{"formula": "Nb2O6S2TaW", "sg": "Cm", "xc": "rev-vdW-DF2", "mean atomic volume [Å3/atom]": 14.5}
{"formula": "AlCuRu", "sg": "F-43m", "case": "Au atom occupying a Ru lattice site, substituted fraction x = 1/8", "xc": "HSE", "computed E_gap (HOMO-LUMO) [eV]": 0.000}
{"formula": "MgZn3Sn2O8", "sg": "C2/m", "case": "neutral Zn vacancy (6-fold site), 28-atom cell", "xc": "optB88-vdW", "M_tot per cell [μ_B]": 2.001, "largest atomic spin magnetic moment [μ_B]": 0.199}
{"formula": "Ag2FeGeSe4", "sg": "Pm", "case": "Al atom occupying a Ge lattice site, substituted fraction x = 1/4", "xc": "r²SCAN", "energy of substitution [eV]": -1.58}
{"formula": "Al5InSc6", "sg": "C2/m", "case": "Ga atom occupying an Al lattice site (site 3 of 3), substituted fraction x = 1/10", "xc": "LDA", "remark": "doubtful: it includes the strain energy of another functional's geometry", "energy of substitution [eV]": -0.32}
{"formula": "ordered Al0.5In0.5P0.25As0.25Sb0.5", "sg": "Amm2", "xc": "HSE", "CBM effective mass [mₑ]": 0.12}
{"formula": "Ag2CaS2", "sg": "P-3m1", "xc": "MS2", "CBM effective mass [mₑ]": 0.18}
{"formula": "CN2NbTa2", "sg": "Cm", "case": "W atom occupying a Ta lattice site (site 2 of 4), substituted fraction x = 1/12", "xc": "r²SCAN", "energy of substitution [eV]": 0.55}
{"formula": "MoSi2-type Au2Al", "sg": "I4/mmm", "case": "(100) surface, 8.3 Å film", "xc": "GGA-PBEsol", "workfunction [eV]": 4.59}
{"formula": "Cu8Ga2GdSc", "sg": "P-4m2", "xc": "r²SCAN", "mean atomic volume [Å3/atom]": 14.2}
{"formula": "AgCaCuY", "sg": "F-43m", "case": "Zn atom occupying an Ag lattice site, substituted fraction x = 1/8", "xc": "r²SCAN", "DOS near E_F (about ±0.4 eV) [states/eV per atom]": 0.670}
{"formula": "Lu5OSn3", "sg": "Fmmm", "case": "P atom occupying an O lattice site, substituted fraction x = 1/4", "xc": "r²SCAN", "DOS near E_F (about ±0.4 eV) [states/eV per atom]": 0.554}